{"compound": "gold scandium sulfide AuScS2", "space_group": "C2/m", "method": "r2SCAN + spin-orbit coupling", "valence spin splitting [meV]": 0.00, "valence spin splitting coefficient α [eV Å]": 0.00, "conduction spin splitting [meV]": 0.00, "conduction spin splitting coefficient α [eV Å]": 0.00}
{"compound": "O4Rb2Se", "space_group": "Pnma", "method": "r2SCAN + spin-orbit coupling", "valence spin splitting [meV]": 0.00, "valence spin splitting coefficient α [eV Å]": 0.00, "conduction spin splitting [meV]": 0.00, "conduction spin splitting coefficient α [eV Å]": 0.00}
{"compound": "C6H18Cl4P2Si", "space_group": "P21/c", "method": "r2SCAN + spin-orbit coupling", "valence spin splitting [meV]": 0.00, "valence spin splitting coefficient α [eV Å]": 0.00, "conduction spin splitting [meV]": 0.00, "conduction spin splitting coefficient α [eV Å]": 0.00}
{"compound": "Ba2LaNbO6", "space_group": "C2/m", "method": "r2SCAN + spin-orbit coupling", "valence spin splitting [meV]": 0.00, "valence spin splitting coefficient α [eV Å]": 0.00, "conduction spin splitting [meV]": 0.00, "conduction spin splitting coefficient α [eV Å]": 0.00}
{"compound": "AsBa2LiO", "space_group": "P21/m", "method": "r2SCAN + spin-orbit coupling", "valence spin splitting [meV]": 0.00, "valence spin splitting coefficient α [eV Å]": 0.00, "conduction spin splitting [meV]": 0.00, "conduction spin splitting coefficient α [eV Å]": 0.00}
{"compound": "nickel zirconium tin sulfide NiZrSnS3", "space_group": "P21/m", "method": "r2SCAN + spin-orbit coupling", "valence spin splitting [meV]": 0.00, "valence spin splitting coefficient α [eV Å]": 0.00, "conduction spin splitting [meV]": 0.00, "conduction spin splitting coefficient α [eV Å]": 0.00}
{"compound": "CsZnAuS2", "space_group": "Cmme", "method": "r2SCAN + spin-orbit coupling", "valence spin splitting [meV]": 0.00, "valence spin splitting coefficient α [eV Å]": 0.00, "conduction spin splitting [meV]": 0.00, "conduction spin splitting coefficient α [eV Å]": 0.00}
{"compound": "O3PdSe", "space_group": "P21/m", "method": "r2SCAN + spin-orbit coupling", "valence spin splitting [meV]": 0.00, "valence spin splitting coefficient α [eV Å]": 0.00, "conduction spin splitting [meV]": 0.00, "conduction spin splitting coefficient α [eV Å]": 0.00}